| Crystal | Space group | Method | Remark | ΔE_mix vs. F-43m AlP and F-43m AlSb [meV/atom] |
|---|---|---|---|---|
| ordered AlSb0.25P0.75 | P-43m | r2SCAN+D4 | doubtful: it includes the strain energy of another functional's geometry | 64.40 |